Relaxed structures from a DFT study of a Ge vacancy near the interface of Al2O3 on Ge(001)

They can include metastable forms and reference structures, such as a clean host or a free molecule. Learned potentials proposed many of the starting structures, and made any amorphous part.

A periodic cell (Al52Ge95H4O90, charge -1, net moment 1 μB), relaxed in r2SCAN:
241
Lattice="11.3521 0 0 0 11.3521 0 0.9681 0.4424 29.8057" pbc="T T T"
O 8.521 8.744 0.084
Ge 2.06 1.953 0.538
Ge 4.395 4.232 0.495
Ge 5.031 10.562 0.465
Ge 7.478 1.421 0.708
Ge 10.601 4.873 0.778
Ge 1.081 6.541 0.838
Ge 7.462 7.444 0.847
Ge 9.874 9.706 0.895
Ge 3.35 0.31 1.917
Ge 5.974 2.936 1.941
Ge 0.31 3.031 1.965
Ge 3.08 5.732 2
Ge 5.855 8.802 2.033
Ge 8.853 5.862 2.131
Ge 0.249 8.481 2.097
Ge 8.77 0.065 2.228
Ge 1.757 10.125 3.271
Ge 10.293 1.544 3.427
Ge 7.341 4.413 3.388
Ge 4.468 7.264 3.372
Ge 4.633 1.594 3.524
Ge 1.764 4.301 3.522
Ge 10.194 7.244 3.649
Ge 7.346 10.008 3.615
Ge 0.37 0.135 4.849
Ge 8.805 2.978 4.808
Ge 5.938 5.858 4.809
Ge 3.084 8.685 4.83
Ge 0.33 5.78 4.919
Ge 5.937 0.123 4.976
Ge 3.157 2.912 4.967
Ge 8.828 8.671 5.048
Ge 7.414 1.565 6.284
Ge 4.57 4.418 6.27
Ge 10.216 4.378 6.264
Ge 7.356 7.211 6.314
Ge 1.65 7.314 6.329
Ge 1.78 1.447 6.396
Ge 4.424 10.103 6.361
Ge 10.357 10.065 6.378
Ge 8.857 0.154 7.696
Ge 0.294 2.96 7.669
Ge 5.97 2.978 7.697
Ge 3.126 5.844 7.655
Ge 8.824 5.809 7.702
Ge 5.93 8.672 7.681
Ge 0.569 8.874 8.008
Ge 2.868 11.212 8.054
Ge 4.505 1.493 9.03
Ge 10.274 7.283 9.041
Ge 10.276 1.548 9.108
Ge 1.711 4.407 9.089
Ge 7.412 4.384 9.074
Ge 4.495 7.285 9.074
Ge 7.388 10.082 9.094
Ge 2.923 8.81 10.266
Ge 0.503 11.392 10.299
Ge 5.981 0.178 10.515
Ge 3.119 2.932 10.484
Ge 8.818 2.969 10.538
Ge 5.978 5.849 10.453
Ge 11.638 5.84 10.515
Ge 8.823 8.655 10.502
Ge 4.565 4.405 11.789
Ge 4.443 10.064 11.77
Ge 10.313 10.159 11.774
Ge 1.676 1.496 11.921
Ge 10.264 4.358 11.923
Ge 7.356 7.239 11.91
Ge 1.72 7.336 11.874
Ge 7.435 1.559 11.979
Ge 3.177 5.811 13.199
Ge 5.841 8.678 13.244
Ge 5.94 3.053 13.292
Ge 8.826 5.795 13.299
Ge 11.624 8.782 13.303
Ge 3.144 11.444 13.348
Ge 11.556 2.861 13.422
Ge 8.989 11.529 13.36
Ge 7.363 10.101 14.522
Ge 1.809 4.328 14.59
Ge 10.194 7.327 14.647
Ge 4.648 1.495 14.696
Ge 7.458 4.339 14.746
Ge 4.467 7.222 14.716
Ge 1.646 10.162 14.875
Ge 10.144 1.628 15.103
Ge 11.762 5.891 15.792
Ge 6.463 0.492 15.93
Ge 6.256 6.07 15.963
Ge 8.546 8.591 15.993
Ge 3.11 2.806 16.076
Ge 2.771 8.37 16.132
Ge 7.919 2.483 16.36
Ge 0.579 0.434 16.547
O 7.45 7.259 16.654
O 1.488 7.062 16.81
H 11.041 5.192 16.961
O 1.771 1.919 17.072
H 5.974 11.459 17.314
O 6.378 3.137 17.367
O 9.076 9.514 17.355
O 3.569 9.12 17.464
O 3.584 3.555 17.63
O 5.774 5.851 17.7
O 8.702 2.312 18.045
O 11.713 11 18.074
O 6.465 9.157 18.197
Al 5.244 4.226 18.377
Al 6.593 7.349 18.525
Al 1.842 3.139 18.552
Al 0.983 6.754 18.565
Al 4.77 9.172 18.681
O 1.678 5.084 18.8
Al 7.044 2.402 18.967
O 11.41 3.049 18.971
Al 8.338 9.369 18.967
O 5.773 1.268 19.21
O 1.263 8.316 19.189
O 10.744 6.202 19.317
O 8.133 7.572 19.374
Al 11.695 9.776 19.367
Al 9.864 2.21 19.52
O 5.051 7.671 19.567
O 6.603 3.947 19.719
O 4.361 4.772 19.816
O 10.057 9.158 19.813
O 4.446 10.387 19.924
Al 11.197 4.572 20.016
O 7.702 10.647 20.042
O 2.489 3.002 20.213
Al 6.017 11.283 20.208
O 8.103 1.88 20.339
Al 2.703 4.92 20.32
Al 9.778 7.431 20.312
O 10.257 0.687 20.548
O 9.763 3.732 20.668
O 1.351 10.689 20.691
Al 5.617 4.418 21.124
O 2.953 6.565 21.082
Al 3.088 10.468 21.087
O 1.053 4.958 21.273
Al 4.521 7.489 21.259
Al 8.538 11.657 21.343
Al 11.612 0.433 21.649
Al 8.403 3.113 21.597
O 5.648 6.116 21.693
O 11.161 7.375 21.711
O 8.77 6.968 21.805
Al 2.716 2.385 21.864
Al 1.389 6.606 21.918
O 3.441 0.647 22.013
O 3.504 8.982 22.005
O 6.259 11.517 21.986
O 4.564 3.292 22.056
O 6.239 8.504 22.107
O 0.96 1.889 22.319
O 7.259 4.205 22.334
Al 7.068 6.969 22.277
O 8.809 1.664 22.568
O 8.495 10.329 22.675
Al 10.031 7.095 23.048
Al 4.902 0.594 23.058
Al 6.755 9.859 23.111
O 11.265 10.882 23.156
O 2.571 3.245 23.491
O 1.708 6.696 23.583
Al 4.293 3.452 23.808
Al 3.844 9.057 23.764
O 7.393 6.432 23.948
O 5.103 10.369 23.86
Al 9.752 10.239 23.974
Al 0.893 2.684 24.051
Al 7.107 4.576 24.095
O 10.377 5.775 24.223
O 9.994 8.444 24.176
O 4.822 1.82 24.312
Al 8.858 1.825 24.282
O 10.288 2.884 24.426
O 4.43 7.586 24.387
O 5.3 4.765 24.521
O 7.367 2.752 24.571
O 2.577 10.006 24.644
Al 1.038 10.905 24.566
Al 12.124 5.916 24.724
O 7.131 9.108 24.838
O 9.017 11.559 24.995
O 1.312 1.226 25.057
O 0.867 4.23 25.183
Al 9.93 4.391 25.391
Al 4.894 6.331 25.445
Al 7.639 7.455 25.376
O 11.205 10.058 25.587
O 8.151 4.704 25.67
Al 10.711 8.248 25.946
Al 5.166 1.458 26.058
O 12.01 6.97 26.142
O 6.571 11.718 26.181
Al 7.298 3.232 26.33
Al 6.414 9.96 26.28
O 9.04 7.629 26.416
Al 3.232 10.133 26.376
O 3.713 0.568 26.46
O 6.337 6.867 26.471
O 2.756 3.088 26.668
O 3.76 5.867 26.722
Al 8.386 11.666 26.739
Al 2.116 1.432 26.774
O 5.651 2.969 26.816
O 8.502 2.136 26.919
O 4.868 9.584 26.947
Al 0.901 3.829 26.963
O 10.44 4.045 27.048
O 2.74 8.495 26.975
O 1.683 10.963 27.235
Al 2.131 6.823 27.285
O 7.911 9.948 27.328
O 11.925 2.157 27.492
Al 11.257 10.561 27.453
Al 3.452 4.341 27.629
O 9.975 11.731 27.58
O 10.709 8.893 27.662
Al 10.13 2.264 27.777
O 1.761 5.08 27.869
Al 8.978 8.655 27.964
Al 6.395 6.811 28.286
Al 3.871 8.6 28.444
O 6.235 5.176 28.88
O 7.997 7.449 28.912
H 5.57 10.494 28.921
O 2.597 1.359 28.995
O 2.549 7.306 28.989
Al 2.124 11.037 29.011
O 5.246 7.782 29.062
H 10.995 5.033 29.209
O 11.758 10.788 29.315
O 9.604 2.583 29.44
O 3.951 3.77 29.371
O 3.292 9.916 29.448
O 7.324 0.737 29.688

A periodic cell (Al52Ge95H4O90), relaxed in r2SCAN:
241
Lattice="11.3521 0 0 0 11.3521 0 0.9681 0.4424 29.8057" pbc="T T T"
O 8.527 8.743 0.098
Ge 2.073 1.95 0.55
Ge 4.401 4.227 0.498
Ge 5.045 10.547 0.476
Ge 7.492 1.415 0.713
Ge 10.611 4.857 0.782
Ge 1.09 6.528 0.838
Ge 7.472 7.438 0.848
Ge 9.882 9.702 0.896
Ge 3.361 0.3 1.921
Ge 5.982 2.929 1.944
Ge 0.327 3.025 1.983
Ge 3.091 5.727 2.009
Ge 8.865 5.856 2.131
Ge 0.263 8.475 2.093
Ge 5.872 8.794 2.052
Ge 8.784 0.06 2.24
Ge 1.77 10.115 3.271
Ge 10.31 1.532 3.442
Ge 7.352 4.407 3.385
Ge 4.475 7.261 3.384
Ge 4.642 1.584 3.526
Ge 1.777 4.297 3.54
Ge 10.208 7.242 3.645
Ge 7.364 10.007 3.635
Ge 8.817 2.972 4.805
Ge 5.95 5.851 4.806
Ge 3.088 8.687 4.844
Ge 0.394 0.117 4.866
Ge 0.334 5.778 4.924
Ge 5.945 0.125 4.989
Ge 3.174 2.895 4.979
Ge 8.858 8.661 5.064
Ge 7.432 1.559 6.283
Ge 4.585 4.409 6.265
Ge 10.227 4.371 6.261
Ge 7.369 7.206 6.306
Ge 1.673 7.299 6.342
Ge 1.783 1.437 6.421
Ge 4.436 10.092 6.379
Ge 10.382 10.07 6.411
Ge 8.862 0.155 7.708
Ge 0.299 2.965 7.677
Ge 5.999 2.987 7.686
Ge 3.146 5.823 7.656
Ge 8.817 5.788 7.688
Ge 5.954 8.663 7.681
Ge 0.514 8.765 8.047
Ge 2.97 11.284 8.098
Ge 4.565 1.54 9.072
Ge 10.256 1.578 9.104
Ge 1.722 4.405 9.093
Ge 7.415 4.387 9.082
Ge 10.233 7.229 9.081
Ge 4.525 7.262 9.054
Ge 7.396 10.079 9.098
Ge 2.927 8.813 10.163
Ge 0.485 11.427 10.263
Ge 6.004 0.176 10.532
Ge 3.132 2.95 10.499
Ge 8.814 2.981 10.547
Ge 5.985 5.85 10.459
Ge 11.642 5.821 10.528
Ge 8.818 8.654 10.516
Ge 4.422 10.069 11.735
Ge 4.575 4.419 11.802
Ge 1.718 7.364 11.834
Ge 10.33 10.163 11.753
Ge 1.688 1.492 11.903
Ge 10.264 4.355 11.936
Ge 7.354 7.239 11.92
Ge 7.442 1.568 11.99
Ge 3.176 5.842 13.182
Ge 5.82 8.683 13.227
Ge 5.94 3.056 13.3
Ge 8.831 5.802 13.305
Ge 11.632 8.794 13.29
Ge 3.139 11.438 13.338
Ge 11.563 2.855 13.416
Ge 9.005 11.538 13.354
Ge 7.365 10.106 14.492
Ge 1.811 4.344 14.57
Ge 10.201 7.34 14.639
Ge 4.642 1.494 14.692
Ge 7.456 4.349 14.745
Ge 4.459 7.237 14.716
Ge 1.643 10.166 14.871
Ge 10.154 1.634 15.092
Ge 11.758 5.894 15.786
Ge 6.463 0.485 15.92
Ge 6.252 6.082 15.96
Ge 8.537 8.598 15.982
Ge 3.106 2.817 16.069
Ge 2.758 8.372 16.137
Ge 7.879 2.5 16.374
Ge 0.578 0.445 16.545
O 7.455 7.261 16.635
O 1.484 7.06 16.803
H 11.033 5.187 16.946
O 1.762 1.935 17.056
O 9.059 9.531 17.337
H 5.976 11.441 17.301
O 6.361 3.137 17.359
O 3.56 9.128 17.458
O 3.58 3.565 17.618
O 5.773 5.858 17.693
O 8.688 2.317 18.035
O 11.711 11.008 18.066
O 6.452 9.153 18.184
Al 5.232 4.236 18.377
Al 6.581 7.354 18.535
Al 1.83 3.151 18.551
Al 0.978 6.756 18.567
Al 4.76 9.173 18.68
O 1.675 5.087 18.792
Al 7.031 2.401 18.972
O 11.398 3.055 18.963
Al 8.336 9.373 18.96
O 5.767 1.258 19.191
O 1.26 8.324 19.171
O 10.738 6.205 19.312
O 8.129 7.576 19.365
Al 11.692 9.782 19.364
Al 9.856 2.212 19.521
O 5.042 7.673 19.567
O 6.586 3.948 19.709
O 4.351 4.78 19.812
O 10.052 9.161 19.797
O 4.437 10.387 19.922
Al 11.184 4.576 20.016
O 7.694 10.646 20.034
O 2.481 3.006 20.207
Al 6.008 11.281 20.205
O 8.094 1.884 20.335
Al 2.694 4.924 20.32
Al 9.773 7.435 20.31
O 10.248 0.688 20.542
O 9.754 3.733 20.666
O 1.343 10.692 20.686
Al 5.608 4.421 21.123
O 2.943 6.57 21.078
Al 3.081 10.47 21.087
O 1.044 4.963 21.267
Al 4.514 7.492 21.261
Al 8.526 11.655 21.342
Al 11.602 0.434 21.647
Al 8.399 3.112 21.6
O 5.642 6.118 21.69
O 11.153 7.379 21.706
O 8.762 6.971 21.802
Al 2.708 2.387 21.86
Al 1.381 6.61 21.918
O 3.435 0.649 22.01
O 3.497 8.984 22.004
O 6.254 11.523 21.978
O 4.553 3.295 22.051
O 6.23 8.504 22.107
O 0.95 1.891 22.313
O 7.249 4.202 22.331
Al 7.061 6.97 22.279
O 8.805 1.661 22.565
O 8.486 10.328 22.672
Al 10.025 7.096 23.047
Al 4.897 0.598 23.054
Al 6.748 9.856 23.113
O 11.257 10.88 23.152
O 2.562 3.246 23.487
O 1.701 6.699 23.582
Al 4.284 3.455 23.804
Al 3.84 9.059 23.763
O 7.388 6.431 23.948
O 5.099 10.372 23.857
Al 0.884 2.685 24.046
Al 9.744 10.238 23.971
Al 7.102 4.574 24.096
O 10.372 5.776 24.223
O 9.989 8.445 24.176
O 4.817 1.824 24.309
Al 8.855 1.823 24.28
O 10.283 2.884 24.425
O 4.426 7.59 24.392
O 5.295 4.765 24.52
O 7.365 2.75 24.573
O 2.574 10.003 24.647
Al 1.033 10.9 24.559
Al 12.12 5.916 24.725
O 7.124 9.107 24.84
O 1.307 1.223 25.048
O 9.014 11.558 24.995
O 0.862 4.23 25.184
Al 9.927 4.391 25.393
Al 4.892 6.331 25.444
Al 7.636 7.454 25.376
O 11.207 10.055 25.589
O 8.147 4.703 25.671
Al 10.711 8.246 25.946
Al 5.161 1.462 26.055
O 12.011 6.967 26.146
O 6.566 11.72 26.183
Al 7.294 3.232 26.332
Al 6.409 9.962 26.282
O 9.037 7.628 26.416
Al 3.229 10.132 26.377
O 3.709 0.568 26.458
O 6.335 6.868 26.476
O 2.755 3.084 26.664
O 3.762 5.865 26.725
Al 8.383 11.667 26.738
Al 2.11 1.429 26.752
O 5.644 2.973 26.819
O 8.495 2.136 26.932
Al 0.901 3.828 26.964
O 2.739 8.496 26.985
O 4.865 9.587 26.962
O 10.439 4.042 27.052
O 1.683 10.965 27.239
Al 2.135 6.819 27.286
O 7.906 9.95 27.331
Al 11.255 10.56 27.449
O 11.927 2.153 27.488
Al 3.458 4.333 27.623
O 9.974 11.73 27.579
O 10.705 8.894 27.665
Al 10.13 2.261 27.775
O 1.766 5.074 27.875
Al 8.974 8.655 27.956
Al 6.392 6.814 28.289
Al 3.873 8.604 28.449
O 6.245 5.179 28.891
O 7.997 7.454 28.918
H 5.583 10.476 28.934
O 2.594 1.361 29.02
O 2.555 7.3 28.995
Al 2.124 11.039 29.011
O 5.245 7.781 29.076
H 11.002 5.002 29.218
O 11.757 10.789 29.319
O 9.618 2.575 29.449
O 3.958 3.767 29.381
O 3.288 9.916 29.461
O 7.337 0.724 29.71

A periodic cell (Al52Ge95H4O90, charge +1, net moment 1 μB), relaxed in r2SCAN:
241
Lattice="11.3521 0 0 0 11.3521 0 0.9681 0.4424 29.8057" pbc="T T T"
O 8.527 8.747 0.104
Ge 2.073 1.954 0.545
Ge 4.401 4.225 0.493
Ge 5.032 10.551 0.454
Ge 7.488 1.413 0.702
Ge 10.604 4.858 0.755
Ge 1.085 6.522 0.826
Ge 7.471 7.44 0.838
Ge 9.884 9.703 0.889
Ge 3.361 0.304 1.913
Ge 5.981 2.926 1.936
Ge 0.316 3.028 1.96
Ge 3.089 5.72 1.996
Ge 5.857 8.788 2.024
Ge 8.862 5.852 2.115
Ge 0.265 8.471 2.08
Ge 8.78 0.058 2.226
Ge 1.772 10.114 3.245
Ge 10.3 1.541 3.42
Ge 7.353 4.403 3.374
Ge 4.477 7.249 3.363
Ge 4.642 1.582 3.52
Ge 1.77 4.29 3.525
Ge 10.21 7.237 3.627
Ge 7.349 10.001 3.602
Ge 0.387 0.122 4.821
Ge 8.812 2.975 4.797
Ge 5.949 5.842 4.795
Ge 3.095 8.685 4.804
Ge 0.322 5.765 4.906
Ge 5.959 0.13 4.968
Ge 3.175 2.894 4.969
Ge 8.832 8.644 5.025
Ge 7.428 1.562 6.281
Ge 4.576 4.411 6.265
Ge 10.231 4.361 6.262
Ge 7.372 7.194 6.299
Ge 1.706 7.277 6.294
Ge 4.477 10.051 6.33
Ge 10.323 10.109 6.334
Ge 1.749 1.442 6.392
Ge 8.854 0.168 7.707
Ge 0.294 2.958 7.687
Ge 5.986 2.979 7.677
Ge 3.152 5.83 7.666
Ge 8.823 5.785 7.679
Ge 5.968 8.648 7.679
Ge 0.385 8.707 7.843
Ge 3.045 11.304 7.961
Ge 4.562 1.532 9.106
Ge 10.261 1.564 9.119
Ge 1.724 4.403 9.088
Ge 7.415 4.379 9.082
Ge 10.226 7.23 9.113
Ge 4.535 7.269 9.068
Ge 7.399 10.079 9.092
Ge 3.002 8.833 10.234
Ge 0.47 11.41 10.298
Ge 6.023 0.173 10.544
Ge 3.12 2.947 10.508
Ge 8.82 2.984 10.549
Ge 5.994 5.844 10.464
Ge 11.668 5.832 10.531
Ge 8.813 8.669 10.529
Ge 4.579 4.414 11.803
Ge 1.729 7.379 11.846
Ge 4.465 10.084 11.786
Ge 10.32 10.165 11.782
Ge 1.687 1.482 11.912
Ge 10.273 4.365 11.931
Ge 7.361 7.235 11.927
Ge 7.449 1.579 11.998
Ge 3.187 5.844 13.187
Ge 5.941 3.057 13.309
Ge 8.845 5.805 13.311
Ge 5.846 8.678 13.257
Ge 11.635 8.798 13.304
Ge 9.001 0.198 13.375
Ge 11.569 2.866 13.416
Ge 3.145 11.447 13.358
Ge 7.376 10.11 14.519
Ge 1.818 4.348 14.571
Ge 4.648 1.5 14.708
Ge 7.464 4.353 14.745
Ge 4.466 7.236 14.726
Ge 10.211 7.339 14.651
Ge 1.646 10.167 14.879
Ge 10.165 1.649 15.09
Ge 11.767 5.891 15.795
Ge 6.459 0.479 15.944
Ge 6.264 6.084 15.971
Ge 8.551 8.599 15.996
Ge 3.11 2.824 16.078
Ge 2.758 8.37 16.148
Ge 7.852 2.51 16.394
Ge 0.584 0.458 16.553
O 7.471 7.26 16.633
O 1.493 7.057 16.806
H 11.041 5.181 16.95
O 1.762 1.945 17.056
O 9.067 9.536 17.347
H 5.968 11.466 17.332
O 6.35 3.144 17.36
O 3.568 9.135 17.454
O 3.58 3.575 17.621
O 5.781 5.864 17.699
O 8.68 2.324 18.036
O 11.707 11.02 18.067
O 6.453 9.151 18.181
Al 5.227 4.246 18.388
Al 1.823 3.162 18.56
Al 0.98 6.761 18.578
Al 6.579 7.358 18.555
Al 4.761 9.177 18.684
O 1.676 5.092 18.794
Al 7.027 2.404 18.985
O 11.392 3.063 18.964
Al 8.338 9.376 18.97
O 5.769 1.253 19.183
O 1.26 8.337 19.158
O 10.738 6.211 19.316
O 8.13 7.58 19.37
Al 11.689 9.79 19.369
Al 9.853 2.217 19.529
O 5.04 7.678 19.572
O 6.577 3.951 19.709
O 4.347 4.789 19.818
O 10.052 9.166 19.804
O 4.435 10.392 19.922
Al 11.179 4.582 20.025
O 7.691 10.65 20.037
O 2.479 3.012 20.209
Al 6.005 11.285 20.211
O 8.092 1.889 20.34
Al 2.691 4.93 20.328
Al 9.774 7.44 20.319
O 10.245 0.691 20.542
O 9.75 3.737 20.672
O 1.341 10.697 20.686
Al 5.606 4.425 21.131
O 2.939 6.579 21.08
Al 3.078 10.475 21.089
O 1.043 4.968 21.271
Al 4.513 7.499 21.269
Al 8.524 11.656 21.347
Al 11.598 0.438 21.649
Al 8.399 3.114 21.611
O 5.641 6.123 21.692
O 11.152 7.383 21.71
O 8.761 6.975 21.807
Al 2.704 2.39 21.863
Al 1.38 6.615 21.926
O 3.432 0.653 22.012
O 3.495 8.99 22.006
O 6.25 11.527 21.982
O 4.548 3.298 22.053
O 6.225 8.508 22.108
O 0.946 1.895 22.313
O 7.244 4.202 22.333
Al 7.059 6.975 22.283
O 8.804 1.661 22.57
O 8.482 10.33 22.675
Al 4.893 0.601 23.059
Al 10.024 7.098 23.051
Al 6.744 9.86 23.116
O 11.252 10.881 23.152
O 2.556 3.25 23.489
O 1.701 6.702 23.588
Al 4.279 3.459 23.806
Al 3.837 9.062 23.763
O 5.096 10.376 23.864
Al 0.879 2.688 24.046
O 7.383 6.432 23.951
Al 9.74 10.241 23.973
Al 7.099 4.575 24.099
O 10.371 5.779 24.228
O 9.988 8.448 24.179
O 4.813 1.828 24.313
Al 8.852 1.825 24.284
O 10.279 2.886 24.43
O 4.426 7.595 24.392
O 5.292 4.768 24.521
O 7.361 2.751 24.579
O 2.572 10.004 24.648
Al 1.031 10.899 24.556
Al 12.118 5.917 24.728
O 7.122 9.11 24.842
O 1.303 1.222 25.044
O 9.01 11.56 25
O 0.858 4.231 25.188
Al 9.926 4.394 25.398
Al 4.893 6.334 25.441
Al 7.634 7.457 25.376
O 11.206 10.057 25.59
O 8.145 4.705 25.676
Al 10.713 8.247 25.946
Al 5.157 1.467 26.057
O 12.012 6.967 26.151
O 6.561 11.725 26.189
Al 7.29 3.235 26.338
Al 6.405 9.966 26.281
O 9.037 7.629 26.415
Al 3.228 10.132 26.375
O 3.707 0.567 26.46
O 6.333 6.873 26.479
Al 2.106 1.427 26.741
O 2.755 3.08 26.659
O 3.765 5.865 26.724
Al 8.379 11.671 26.741
O 5.636 2.981 26.825
O 8.489 2.139 26.943
Al 0.903 3.827 26.965
O 2.742 8.496 26.988
O 4.865 9.591 26.975
O 10.44 4.042 27.058
O 1.682 10.964 27.24
Al 2.141 6.816 27.281
O 7.901 9.953 27.335
Al 11.253 10.563 27.443
O 11.928 2.151 27.49
Al 3.467 4.327 27.611
O 9.971 11.732 27.584
O 10.702 8.897 27.667
Al 10.131 2.262 27.773
O 1.774 5.069 27.879
Al 8.971 8.656 27.944
Al 6.392 6.817 28.288
Al 3.88 8.608 28.448
O 6.251 5.181 28.896
O 8.001 7.455 28.916
H 5.571 10.481 28.912
O 2.596 1.358 29.027
O 2.563 7.299 28.994
Al 2.126 11.037 29.007
O 5.249 7.784 29.087
H 10.985 5.006 29.195
O 11.759 10.792 29.321
O 3.962 3.763 29.382
O 9.623 2.577 29.454
O 3.287 9.914 29.472
O 7.328 0.727 29.702
